Simulation summary

## 4-layer GaSe with AbbA BccB CbbC BaaB stacking, sites lettered from the bottom, anions in capitals
r2SCAN+rVV10 results
lattice constant a (taken from the isolated layer and kept fixed): 3.751 Å

## an N dangling bond (backed by two Si) with added H near the interface of Si3N4 on the polar faces of Al0.25Ga0.75N, 4.6 Å into the amorphous Si3N4 from interface 2, the N face, (000-1), of Al0.25Ga0.75N against Si3N4
r2SCAN meta-GGA results
remark: one site in one model; a lower structure may be missing; not checked against measurements
reaction energy ΔE of passivation by atom exchange with H2 molecules, for a Fermi level in the middle of the Al0.25Ga0.75N band gap (ΔE < 0 if exothermic): -1.93 eV

## ZnGaInO₄ (P2/m), Tc atom occupying a Ga lattice site, Ga and Zn ordered in rows, charge 0, spin 2, about Cs symmetry, nucleus: In with 6 O at 2.14 to 2.22 Å, 3.64 Å from the atom with the most spin, mean of 2 alike
r2SCAN on HSE06 geometries results
¹¹⁵In nuclear quadrupole coupling constant: 149 MHz
Voronoi spin population of the atom: 0.005 electrons

## rutile stannic oxide, Cu substitutional on Sn (CuSn), net spin 2 μB at charge -1 and 1 μB at charge -2
HSE06 hybrid DFT results
remark: such values missed their lab check
full width at half maximum of the emission band at 0 K for hole capture at charge -2: 0.50 eV

## MgO (magnesia), Au substitutional on Mg (AuMg), charge -1, atom: Mg with 6 O at 1.93 to 2.12 Å, 4.3 Å from the defect
PBEsol ΔSCF on r2SCAN geometries results
remark: such values missed their lab check, which had only other elements; the frozen core may make Mg's shifts 10 to 20% too large
Mg 2p core-level binding energy shift from the defect-free crystal: -0.71 eV

## F-43m AlP host with sulfur incorporated at 1.56% of the phosphorus lattice positions (3.8×10²⁰ cm⁻³), periodic array of neutral dopants, at the undoped r2SCAN lattice, no spin-orbit coupling
HSE06 on r2SCAN geometries results
remark: this method missed its lab check
Fermi energy E_F above the valence-band maximum (VBM): 2.500 eV
optical m* for n-type carriers: 0.371 m_e
plasma energy E_p without background dielectric screening: 1.19 eV

## alpha-quartz SiO2 (P3221), Al on Si's site next to interstitial K, charge +1, spin 1/2, about C1 symmetry, nucleus: K with 8 O at 2.42 to 3.09 Å, part of the defect, 3.24 Å from the atom with the most spin
r2SCAN on HSE06 geometries results
remark: HSE06, which gave the structure, may spread the hole too far; the isotropic part lacks core polarization
isotropic ³⁹K hyperfine coupling a: -0.32 MHz
b for ³⁹K (A∥ = a + 2b): 0.04 MHz

## Ru(acac)2(CO)2* → Ru(CH3C(O)CHC(CH2)O)(acac)(CO)2* + H* step on ruthenium (0001) bearing 15.7 adsorbed Zn atoms per nm², 1.59 nm² cell, acac: acetylacetonate
r2SCAN+rVV10//rev-vdW-DF2 results
remark: the same calculation in rev-vdW-DF2 missed its lab check on clean surfaces' barriers
forward barrier E_a,fwd, referenced to the adsorbed reactant: 1.36 eV
transition-state energy referenced to the vapour-phase reactant: 0.69 eV

## 18.6 Cl/nm² adsorbed on the initially bare 4H-SiC (11-20) surface, removal of one surface atom as SiCl4(g), 1.07 nm² cell
HSE06//r2SCAN+rVV10 results
remark: not checked against measurements; a rebuilt layer, which a real surface needn't reach; an upper bound
energy cost of removal at the easiest site found, with any ligands abstracted from the surface: -2.05 eV

## Si (silicon), interstitial Na atom complexed with a substitutional C impurity (Na_i–C_Si), net spin 0 μB at charge +1 and 1 μB at charge 0
DD-r2SCAN + one-dimensional multiphonon theory with HSE06 coupling results
remark: a lower electronic state was found; one charge is never the lowest (negative U); the pair isn't bound at some charges; one vibration describes it poorly; from an extrapolated curve; other routes probably dominate; such values missed their lab check badly, and real capture can be far faster
electron capture cross section by direct multiphonon emission at 300 K for the defect in charge state +1: 7.7e-17 cm²

## the reaction AlCl3* → AlCl2* + Cl* on Al/Sc-terminated Al3Sc(111) precovered with 2.5 (MeCp) per nm², 2.03 nm² cell
RPBE//rev-vdW-DF2 results
remark: the saddle has no imaginary mode on a rigid slab; the surface itself rearranges; the layer rearranges into a higher form than its reference, and a lower one may exist; may include a further rebuilding of the surface; the clean surface's cell may differ in width
E_TS(covered) − E_TS(clean), both relative to the gas phase: 1.01 eV

## o-hafnia (Pca21, No. 29), N substitutional on O complexed with a Mg substitutional on Hf (NO–MgHf), charge +2, at a 3-fold site of O, C1 symmetry, local vibrational mode: the 2nd highest of 2, an asymmetric O-N-O stretch
r2SCAN meta-GGA results
mode kinetic energy fraction on the defect N: 0.59
fraction of the mode's kinetic energy on one O atom 1.37 Å from the defect N atom: 0.21
fraction of the mode's kinetic energy on one O atom 1.35 Å from the defect N atom: 0.14